When PtPdS$_{2}$ in Pmmm (for T = 300 K) is calculated with r²SCAN, the κ$_{L}$,a is 44 W m-1 K-1, the lattice thermal conductivity along the b axis is 70 W m-1 K-1 and the c-axis lattice thermal conductivity is 42 W m-1 K-1.

When ZnMg$_{2}$O$_{3}$ in Cc is calculated with r²SCAN, the piezoelectric stress coefficient e$_{33}$ maximized over crystal orientation is 0.91 C/m2, the largest longitudinal piezoelectric modulus d is 5.7 pC/N, the max. piezo charge constant d (shear mode) is 9.9 pC/N, the magnitude of the hydrostatic piezoelectric coefficient d$_{h}$ is 0.1 pC/N, the largest longitudinal piezoelectric voltage constant is 88.8 mV m/N and the max. thickness-mode k² is 5.7 %.